First-principles data

We ran phonons alone in r2SCAN, at 300 K on Zr2TiC3 in No. 164 and found that its electron MFP at 300 K (r²SCAN, incl. SOC correction if any) is 18.5 nm and its resistivity due to phonon scattering at 300 K, calculated with the r2SCAN functional and any correction for spin-orbit interaction is 17.45 micro-ohm cm.